When NiCr2Te4 (C2/m, No. 12) is calculated with MACE-MPA-0 (machine-learned potential), the isotropic shear modulus μ (Hill approximation) is 24.95 GPa and the polycrystalline Young's modulus (Hill) is 65.74 GPa. We ran r2SCAN on a (101) surface slab of RuNi (about 8 Å thick ({111} on the underlying cubic axes)) and found that its DOS within ~0.2 eV of EF is 1.315 states/eV per atom. Experimentally, undoped La2O3 (P-3m1) has a band gap of 5.5 eV. When the Cl_O defect (4-fold site) in A-La2O3 (1 in 18) is calculated with rev-vdW-DF2, the calculated width of the largest electronic gap close to EF is 3.532 eV and the calculated gap between the highest occupied and lowest unoccupied levels is 0.000 eV. We ran PBEsol on the B_i[0] defect in NbP2 (C2/m, No. 12) (36-atom cell) and found that its calculated gap between the highest occupied and lowest unoccupied levels is 0.000 eV. We ran MACE-MPA-0 (machine-learned potential) on the Zr_Ta defect in Ta3Sn (Pm-3n, No. 223) (1 in 24) and found that its substitution energy is -0.26 eV. When the Sn_Si defect in diamond cubic Si (Fd-3m, No. 227) (1 in 54) is calculated with MACE-MPA-0 (machine-learned potential), the substitution energy is 0.64 eV. When Cd2AsCl (11-20) (P3m1, No. 156) (8.9 Å film) is calculated with PBE, the valence band maximum below the vacuum level is 5.14 eV. When the (110) surface of HfTiSi4 (F222) (4.3 Å film) is calculated with PBEsol (remark: doubtful: it includes the strain energy of another functional's geometry), the E_surf is 2.19 J m-2. When Cu3Au-type TiZn3 (111) (8.9 Å film) is calculated with PBE, the work function φ is 4.04 eV. When a sheet of Ga3Te2Se (Cm) (1 layer) is calculated with HSE06@PBE (remark: doubtful), the EA is 3.46 eV. We ran PET-OMat-S (machine-learned potential) on PtNiSi2 (100) (Pmn2_1, No. 31) (3.5 Å film) and found that its E_surf is 1.44 J m-2. We ran PBEsol on Ge3Si4 (R3m) and found that its calculated gap between the highest occupied and lowest unoccupied levels is 0.162 eV and its calculated width of the largest electronic gap close to EF is 0.206 eV.